Computed values

| Formula | Space group | Method | Result |
|---|---|---|---|
| triclinic C10H8ClN3O2 | P-1 | r²SCAN+rVV10 | closest H–N contact distance 1.02 angstrom; closest C–H contact distance 1.08 angstrom; closest C–O contact distance 1.22 angstrom; closest C–N contact distance 1.30 angstrom; nearest-neighbour N–N distance 1.30 angstrom; nearest-neighbour C–C distance 1.38 angstrom |
| Ce4Pd10In21 | C2/m | r2SCAN meta-GGA | closest Pd–In contact distance 2.67 angstrom; closest Ce–In contact distance 3.20 angstrom |